When hafnium indium carbide MAX phase is calculated with PBEsol, the ratio of the largest to the smallest principal resistivity is 4.93, the e-ph-limited resistivity at room temperature, minimised over current direction is 8.99 μΩ·cm, the line resistivity at 8 nm linewidth and 300 K (square cross-section) is 18.7 μΩ·cm, the Drude transport lifetime τ$_{tr}$ at room temperature is 24.2 fs, the plasma frequency (PBEsol) is 4.06 eV and the ρ$_{ph}$(77 K) from Ziman's resistivity formula is 1.90 μΩ·cm.